Calculated properties

Calculations on the Sc–Fe pair (neutral atoms, isolated) (lowest-lying state found, central collision (b = 0), energy in the centre-of-mass frame) with scalar-relativistic ωB97M-V (remark: not checked against measurements) yield a distance of closest approach (at 1000 eV) of 0.504 Å and a distance of closest approach (at 3000 eV) of 0.337 Å. With scalar-relativistic ωB97M-V, we obtain for the Zn–Sb pair (neutral atoms, isolated) (lowest-lying state found, central collision (b = 0), energy in the centre-of-mass frame) (remark: not checked against measurements) a distance of closest approach (at 1000 eV) of 0.636 Å and a distance of closest approach (at 3000 eV) of 0.4573 Å. Calculations on the Zr–Tl pair (neutral atoms, isolated) (lowest-lying state found, central collision (b = 0), energy in the centre-of-mass frame) with scalar-relativistic MP2 (remark: not checked against measurements; lacks spin-orbit coupling, which matters here; less sure, as one determinant describes the pair poorly) yield a distance of closest approach (at 1 eV) of 2.229 Å and a distance of closest approach (at 3 eV) of 2.090 Å. Calculations on the Ar–Mo pair (neutral atoms, isolated) (lowest-lying state found, central collision (b = 0), energy in the centre-of-mass frame) with scalar-relativistic r2SCAN (remark: not checked against measurements) yield a distance of closest approach (at 1 eV) of 2.341 Å, a distance of closest approach (at 3 eV) of 2.021 Å, a distance of closest approach (at 10 eV) of 1.660 Å, a distance of closest approach (at 30 eV) of 1.363 Å, a distance of closest approach (at 100 eV) of 1.052 Å and a distance of closest approach (at 300 eV) of 0.807 Å.